First-principles data

compound	space group	case	functional	energy difference ΔE with respect to the Im-3m ordered configuration [meV/atom]
V<sub>4</sub>MnMo<sub>3</sub>	P4/mmm	ordered P4/mmm structure with 50% unlike-atom pairs	PET-OMat-S (machine-learned potential)	-4.323